DFT results

With r2SCAN with HSE06 band edges, we obtain for ZrC on top of ZnO (0001) (remark: this method failed its lab check) an electron barrier of -0.01 eV and a hole barrier of 2.51 eV.

With r2SCAN with hybrid band edges, we obtain for 4H-SiC with a Hf0.8Al0.2O1.38N0.35 overlayer (remark: a learned potential made the glass; this method failed a lab check: barrier for electrons) an electron barrier of 0.655 eV.